First-principles data

Formula	Space group	Case	Method	Result
tetragonal Cu1 Hf1 Pd2 (110) surface	P4/mmm, tetragonal	7.1 Å film	r2SCAN+rVV10+SOC	density of states within about 0.2 eV of the Fermi energy 0.351 states/eV per atom
CrIrNi	P21/m	(010) surface, 8.3 Å film	r2SCAN	density of states within about 0.2 eV of the Fermi energy 0.951 states/eV per atom
Ta3Mo2Fe	P4/mmm	(101) surface, 9.0 Å film	r2SCAN	density of states within about 0.2 eV of the Fermi energy 0.800 states/eV per atom; spin polarization near the Fermi level -5.09 %; maximum local spin moment 2.243 Bohr magnetons
rhombohedral In2 Se6 Ta3 (10-11) surface	R32, rhombohedral	10.1 Å film	vdW-DF3-opt1	density of states within about 0.2 eV of the Fermi energy 0.401 states/eV per atom
hexagonal C2 N2 Nb1 Ta3 (11-20) surface	P-6m2, hexagonal	7.4 Å film	r2SCAN	density of states within about 0.2 eV of the Fermi energy 0.554 states/eV per atom
YZn2Ga	P63/mmc	(10-10) surface, 3.7 Å film	HSE06	density of states within about 0.2 eV of the Fermi energy 0.599 states/eV per atom
rhombohedral C1 Sb2 Ta2	R-3m, rhombohedral	sheet, 3 layers	MS-B86bl	density of states within about 0.2 eV of the Fermi energy 0.402 states/eV per atom
cubic Hg1 Pd1 (001) surface	P2_13, cubic	10.4 Å film	r2SCAN+D3(BJ)-ATM+SOC	density of states within about 0.2 eV of the Fermi energy 0.301 states/eV per atom
monoclinic As1 Mo2 S2 (010) surface	P2_1/m, monoclinic	7.9 Å film	r2SCAN	density of states within about 0.2 eV of the Fermi energy 0.312 states/eV per atom
Ba3Ag5	-	(110) film, about 9 Å thick, with La for the outermost Ba	HSE06	density of states within about 0.2 eV of the Fermi energy 0.547 states/eV per atom
tetragonal B2 Co2 Nd1 (100) surface	I4/mmm, tetragonal	3.5 Å film	PBEsol	density of states within about 0.2 eV of the Fermi energy 1.858 states/eV per atom; spin polarization near the Fermi level 33.35 %; maximum local spin moment 3.120 Bohr magnetons
rhombohedral Ag2 Ba1 In4 Pd1 (10-10) surface	R-3m, rhombohedral	4.0 Å film	PBEsol	density of states within about 0.2 eV of the Fermi energy 0.713 states/eV per atom
TiPt	-	(110) film, about 8 Å thick, with Ni for the outermost Pt	HSE06	density of states within about 0.2 eV of the Fermi energy 0.442 states/eV per atom
NbWS4	Cm	sheet, 1 layer	LDA	density of states within about 0.2 eV of the Fermi energy 0.456 states/eV per atom
monoclinic Fe1 Ni4 Pd1	C2/m, monoclinic	-	HSEsol	density of states within about 0.2 eV of the Fermi energy 0.270 states/eV per atom; spin polarization near the Fermi level -22.78 %; maximum local spin moment 3.468 Bohr magnetons
ordered SrMg0.5Zn0.5	-	(110) film, about 14 Å thick (on the ordered crystal's own axes), with Hg for the outermost Zn	r2SCAN	density of states within about 0.2 eV of the Fermi energy 0.817 states/eV per atom